DFT (PBEsol) predicts that the (100) surface of In3Ga2AsSb4 in Imm2 (4.4 Å film) has a theoretical electronic band gap of 0.78 eV.

r2SCAN meta-GGA gives the point defect Cd_In in orthorhombic LaNi2In in Pmma (1-in-8 replacement) a unit-cell edge length a of 5.253 Å, a lattice constant b of 4.106 Å, a c-axis length of 7.157 Å, a mean distance between the dopant and its 4 nearest neighbours of 2.728 Å and a relative change in volume per atom of -0.309 %.

EAM (force field) predicts that the (100) surface of NiAu in P4/nmm (11.3 Å film) has a surface energy per unit area of 1.38 J/m^2.

optB88-vdW predicts that Al2S3 in Cmc21 has an average volume per atom of 19.8 Å³ per atom.